r2SCAN meta-GGA gives IrCoGe4 (space group P4/mmm, no. 123) a mean density of states in a window of roughly ±0.4 eV centred on E_F of 0.404 states/eV per atom. GGA-PBEsol predicts that TiCo2Ni (space group Cmmm) has a mean density of states in a window of roughly ±0.4 eV centred on E_F of 0.999 states/eV per atom, a spin polarization near E_F of -41.36 %, an ω_max(Γ) of the simulation cell of 295.2 cm-1 and a maximum local spin moment of 0.880 μB. rSCAN gives TiAl3 (space group I4/mmm, no. 139) (lattice parameters set to CrAl3 values) a mean density of states in a window of roughly ±0.4 eV centred on E_F of 0.488 states/eV per atom. r²SCAN+rVV10 gives NbCrC2 (space group P4/mmm) a mean density of states in a window of roughly ±0.4 eV centred on E_F of 0.325 states/eV per atom, a spin polarization near E_F of 38.08 %, a maximum local spin moment of 2.386 μB and a ΔE_mix vs. Fm-3m NbC and Fm-3m CrC of 40.69 meV/atom. rVV10 predicts that Hf2SnPtSe8 (space group P3m1, no. 156) (lattice parameters set to Hf2SnPtS8 values) has a mean density of states in a window of roughly ±0.4 eV centred on E_F of 0.188 states/eV per atom. N12 gives Nb2VWAl2 (space group C2/m, no. 12) a mean density of states in a window of roughly ±0.4 eV centred on E_F of 0.797 states/eV per atom and a ΔE_mix vs. Imma NbVAl and Imma NbWAl of -3.807 meV/atom. GGA-PBEsol predicts that Ir8CoRu (space group P4/m, no. 83) has a mean density of states in a window of roughly ±0.4 eV centred on E_F of 1.026 states/eV per atom, a shear modulus (VRH average) of 232.7 GPa, an E_VRH of 577.9 GPa, an ω_max(Γ) of the simulation cell of 222.9 cm-1, a ΔE_mix vs. I4/m Ir4Co and I4/m Ir4Ru of 5.618 meV/atom and a ν_H of 0.242. LAK predicts that GaB2N2P (space group P3m1, no. 156) has a mean density of states in a window of roughly ±0.4 eV centred on E_F of 0.089 states/eV per atom. optB88-vdW predicts that Ba3Mg4O7 (space group Immm) has a mean density of states in a window of roughly ±0.4 eV centred on E_F of 0.090 states/eV per atom. r2SCAN meta-GGA predicts that antiperovskite Ni3ZnC has a mean density of states in a window of roughly ±0.4 eV centred on E_F of 0.679 states/eV per atom and an ω_max(Γ) of the simulation cell of 734.9 cm-1. GGA-PBEsol gives Y6C3Se2S (space group C2/m) (+0.5% biaxial strain in the (001) plane) a mean density of states in a window of roughly ±0.4 eV centred on E_F of 0.155 states/eV per atom, a strain energy per atom of 0.658 meV/atom and an average in-plane normal stress (+ tensile, − compressive) of 1.110 GPa. r2SCAN meta-GGA gives MgIn3Sc4Ni2 (space group Amm2, no. 38) a mean density of states in a window of roughly ±0.4 eV centred on E_F of 0.647 states/eV per atom, an ω_max(Γ) of the simulation cell of 239.2 cm-1 and a ΔE_mix vs. I4/mmm Mg2Sc2Ni and I4/mmm In2Sc2Ni of -49.74 meV/atom. MS-B86bl gives IrPt4 (space group I4/m) a mean density of states in a window of roughly ±0.4 eV centred on E_F of 1.331 states/eV per atom. HSE06 hybrid DFT gives Sc3RuPt2 (space group P4/mmm) a mean density of states in a window of roughly ±0.4 eV centred on E_F of 0.282 states/eV per atom. r²SCAN+D3(BJ) gives N2Te3O2 (space group C2/c, no. 15) (remark: doubtful) a mean density of states in a window of roughly ±0.4 eV centred on E_F of 0.155 states/eV per atom. GGA-PBEsol predicts that AlTe (space group Fm-3m) has a mean density of states in a window of roughly ±0.4 eV centred on E_F of 0.381 states/eV per atom. r2SCAN meta-GGA predicts that SrCa3Zn6Ga2 (space group R3m, no. 160) has a mean density of states in a window of roughly ±0.4 eV centred on E_F of 0.458 states/eV per atom. GGA-PBEsol gives ScNi3Al4 (space group Im-3m, no. 229) a mean density of states in a window of roughly ±0.4 eV centred on E_F of 0.816 states/eV per atom and an ω_max(Γ) of the simulation cell of 471.1 cm-1. HSE06 hybrid DFT gives Mg2Hf5Zr3Zn2 (space group Imm2) a mean density of states in a window of roughly ±0.4 eV centred on E_F of 0.571 states/eV per atom. AM05 predicts that Au6LiAgZn4 (space group I4/mmm, no. 139) has a mean density of states in a window of roughly ±0.4 eV centred on E_F of 0.258 states/eV per atom. GGA-PBEsol predicts that NbAgAu3 (space group Cm, no. 8) has a mean density of states in a window of roughly ±0.4 eV centred on E_F of 0.762 states/eV per atom, a shear modulus (VRH average) of 36.64 GPa, an E_VRH of 102.8 GPa, an ω_max(Γ) of the simulation cell of 178.9 cm-1, a ΔE_mix vs. I4/m NbAu4 and I4/m NbAg4 of -33.88 meV/atom and a ν_H of 0.403. HSE06 hybrid DFT predicts that Zr2C (space group Fd-3m, no. 227) (lattice parameters set to Ti2C values) has a mean density of states in a window of roughly ±0.4 eV centred on E_F of 0.400 states/eV per atom. DFT-LDA predicts that Sc6As2PS3 (space group C2/m, no. 12) has a mean density of states in a window of roughly ±0.4 eV centred on E_F of 0.378 states/eV per atom. BEEF-vdW gives Y2ZrZn3 (space group C2/m) a mean density of states in a window of roughly ±0.4 eV centred on E_F of 0.946 states/eV per atom. optPBE-vdW gives CuSnAs2 (space group I-42d, no. 122) a mean density of states in a window of roughly ±0.4 eV centred on E_F of 0.484 states/eV per atom. HSEsol+SOC predicts that BaZn2 (space group P6/mmm) has a mean density of states in a window of roughly ±0.4 eV centred on E_F of 0.697 states/eV per atom. DFT-LDA predicts that GePbSi2C3Sn (space group Cm, no. 8) has a mean density of states in a window of roughly ±0.4 eV centred on E_F of 0.074 states/eV per atom and a ΔE_mix vs. Cm GeSi3C3Sn and Cm GePb3C3Sn of 51.78 meV/atom. r2SCAN meta-GGA predicts that CrFe2GaC (space group P4/mmm, no. 123) has a mean density of states in a window of roughly ±0.4 eV centred on E_F of 0.665 states/eV per atom, a spin polarization near E_F of -30.29 %, an ω_max(Γ) of the simulation cell of 711.5 cm-1 and a maximum local spin moment of 2.227 μB. r²SCAN+SOC predicts that Nb6AlIn2C3 (space group Cm) has a mean density of states in a window of roughly ±0.4 eV centred on E_F of 0.368 states/eV per atom. r2SCAN meta-GGA predicts that AlB2-type BaGa2 has a mean density of states in a window of roughly ±0.4 eV centred on E_F of 0.537 states/eV per atom and an ω_max(Γ) of the simulation cell of 200.4 cm-1. GGA-PBEsol gives CoNi3Te8 (space group R-3, no. 148) a mean density of states in a window of roughly ±0.4 eV centred on E_F of 0.576 states/eV per atom, a shear modulus (VRH average) of 49.88 GPa, an E_VRH of 127.7 GPa, an ω_max(Γ) of the simulation cell of 216.2 cm-1, a ΔE_mix vs. Pa-3 NiTe2 and Pa-3 CoTe2 of -0.880 meV/atom and a ν_H of 0.281. HSE06 hybrid DFT predicts that NiPd3Si8 (space group Pm-3m, no. 221) (remark: doubtful) has a mean density of states in a window of roughly ±0.4 eV centred on E_F of 0.239 states/eV per atom.